| crystal | system | method | remark | result |
|---|---|---|---|---|
| bare Ru(0001) | tricarbonyl(trimethylenemethane)ruthenium adsorbed on a full inhibitor layer of trichloro(propyl)silane (bound by Si(nPr)Cl3 → SiC3H7Cl* + 2 Cl*; 1.3 per nm²), 1.57 nm² cell, gas at 10 Pa | transition-state theory on r2SCAN+rVV10 | not checked against measurements; the inhibitors move aside, over an unknown barrier; with estimated vibrations | log10 θeq of the intact molecule at 250 °C, neglecting reactions -0.5 |
| pristine Cu(111) | bis(ethylcyclopentadienyl)ruthenium adsorbed on a full inhibitor layer of pyridine (bound by pyridine → C5H4N* + ½ H2; 4.7 per nm²), 1.48 nm² supercell, gas pressure 10 Pa | transition-state theory on optB88-vdW//r2SCAN+rVV10 | not checked against measurements; with estimated vibrations | log10 θeq of the intact molecule at 250 °C, neglecting reactions -7.9 |
| amorphous Si₃N₄ slab terminated by F (4.3 per nm²) and NH (4.3 per nm²) | tricarbonyl(trimethylenemethane)ruthenium adsorbed, 1.16 nm² supercell, gas pressure 10 Pa | transition-state theory on r2SCAN+rVV10 | not checked against measurements; one patch of a glass that a learned potential made; the slab has a lower form | log10 θeq of the intact molecule at 250 °C, neglecting reactions -7.5 |
| TiN(111) ending in a complete oxygen layer at the would-be nitrogen sites, with every third O atom bonded to H | TiCl4 adsorbed, 0.93 nm² supercell, gas pressure 10 Pa | transition-state theory on optB88-vdW//r2SCAN+rVV10 | not checked against measurements | log10 θeq of the intact molecule at 250 °C, neglecting reactions -5.1 |
| monoclinic ZrO₂(1̄11), hydroxylated (4.5 bridging OH per nm²) | tetrakis(dimethylamido)hafnium adsorbed on a full inhibitor layer of bis(dimethylamino)dimethylsilane (bound by SiMe2(NMe2)2 + H* → SiC4H12N* + C2H7N; 2.3 per nm²), 1.33 nm² supercell, gas pressure 10 Pa | transition-state theory on HSE06-D3(BJ)//r2SCAN+rVV10 | not checked against measurements; the reference layer relaxed to a lower form; with estimated vibrations | log10 θeq of the intact molecule at 250 °C, neglecting reactions -9.9 |
| pristine Mo(110) | MoCl5 adsorbed on a full inhibitor layer of butylamine (bound by BuNH2 → C4H10N* + ½ H2; 5.9 per nm²), less one molecule per cell,, 1.54 nm² supercell, gas pressure 10 Pa | transition-state theory on rev-vdW-DF2//r2SCAN+rVV10 | not checked against measurements; it binds more strongly between the inhibitors; the adsorbed precursor is ionized, so this holds only at about one per cell; with estimated vibrations | log10 θeq of the intact molecule at 400 °C, neglecting reactions -2.0 |
| a-Al₂O₃ slab with 7.2 surface OH per nm² | MoOF4 adsorbed on a full inhibitor layer of acetylacetone (enol) (bound by Hacac + OH* → C5H7O2* + H2O; 3.6 per nm²), less one molecule per cell,, 1.11 nm² supercell, gas pressure 10 Pa | transition-state theory on HSE06-D3(BJ)//r2SCAN+rVV10 | not checked against measurements; one patch of a glass that a learned potential made; the slab has a lower form; with estimated vibrations | log10 θeq of the intact molecule at 400 °C, neglecting reactions -5.7 |
| pristine W(110) | tetrakis(ethylmethylamido)hafnium adsorbed on a full inhibitor layer of 3-hexyne (bound by hexyne → C6H9* + ½ H2; 3.4 per nm²), less one molecule per cell,, 1.48 nm² supercell, gas pressure 10 Pa | transition-state theory on r2SCAN+rVV10 | not checked against measurements; with estimated vibrations | log10 θeq of the intact molecule at 250 °C, neglecting reactions -7.8 |